DFT results

With ωB97M-V//ωB97X-D3(BJ), we obtain for the gas-phase reaction e + WCl₅(NiPr₂) → WCl₄(NiPr₂) + Cl⁺ + 2e (remark: not checked against measurements) a thermochemical threshold energy at 0 K of 14.62 eV.
With B2GP-PLYP-D3(BJ)//ωB97X-D3(BJ), we obtain for the gas-phase dissociative ionization e⁻ + InCl2(iPr-amd) → InCl(iPr-amd) + Cl⁺ + 2 e⁻ (iPr-amd: N,N'-diisopropylacetamidinato) (remark: not checked against measurements) a thermochemical threshold energy at 0 K of 16.95 eV.
Calculations on the gas-phase ion-pair formation e⁻ + AlH(NMe2) → AlH⁻ + NMe2⁺ (rearranged) + e⁻ with ωB97M-V//ωB97X-D3(BJ) (remark: not checked against measurements) yield a thermochemical threshold energy at 0 K of 8.01 eV.
Calculations on the gas-phase dissociative electron attachment e⁻ + Co(vtms)(CO)2(NO) → Co(vtms)(CO)(NO)⁻ + CO (vtms: vinyltrimethylsilane) with ωB97M-V//ωB97X-D3(BJ) (remark: not checked against measurements; the double hybrid and the other functionals disagree; spin-contaminated) yield a thermochemical threshold energy at 0 K of -0.20 eV.